Computed values

PBEsol on HSE06 geometries gives the complex formed by a Mg vacancy and a Na substitutional on Mg (V_Mg–Na_Mg) in MgO in Fm-3m (charge +1, spin 2, about C2v symmetry, nucleus: Na with 6 O at 2.21 to 2.25 Å, part of the defect, 2.25 Å from the atom with the most spin) (remark: the isotropic part lacks core polarization) an isotropic ²³Na HFCC of -2.60 MHz and an axial component (A∥ − A_iso)/2 of the sodium-23 hyperfine tensor of -0.31 MHz. r2SCAN on HSE06 geometries predicts that the complex formed by a Na interstitial defect and an Al substitutional on Si (Na_i–Al_Si) in α-quartz SiO2 (charge -1, spin 1/2, about C1 symmetry, nucleus: Na with 6 O at 2.19 to 2.43 Å, part of the defect, 2.7 Å from the atom with the most spin) (remark: this charge is never the stable one; the isotropic part lacks core polarization) has an isotropic ²³Na HFCC of 9.93 MHz and an axial component (A∥ − A_iso)/2 of the sodium-23 hyperfine tensor of 0.44 MHz.